Calculated properties

With LAK on r2SCAN geometries, we obtain for an O atom (bonded to 1 In and 2 Ga; 2.29 Å from the defect) at interstitial H (charge +1; as a hydroxyl; nearest metals Ga at 2.3 Å, In at 2.5 Å, Ga at 2.5 Å, Zn at 2.6 Å and Ga at 2.7 Å) in amorphous InGaZnO4 quenched at 270 K/ps (remark: such values missed their lab check; a learned potential made the glass) a ¹⁷O NMR quadrupolar coupling parameter C_Q of 5.43 MHz.